{"compound": "orthorhombic Mo2VReTe8", "space_group": "Imm2, No. 44", "system": "(010)-plane biaxial strain: +1%", "method": "r2SCAN+rVV10", "hole mass (harmonic mean over directions) [m_e]": 1.535, "energy relative to the unstrained cell [meV/atom]": 2.324, "mean in-plane stress, positive in tension [GPa]": 1.473}
{"compound": "tetragonal Rb2MoOCl5", "space_group": "I4mm, No. 107", "system": "(110)-plane biaxial strain: +1%", "method": "LDA", "magnetic moment [μB per atom]": 0.11}
{"compound": "ThCr2Si2-type NpCo2Si2", "method": "LDA", "remark": "not the ground state", "volume [Å³ per atom]": 13.7}
{"compound": "triclinic CrPtF6", "space_group": "P-1, No. 2", "system": "AFM, alternating (001) planes", "method": "PBEsol", "density [g/cm³]": 6.075, "mean distance to the nearest neighbour [Å]": 1.900}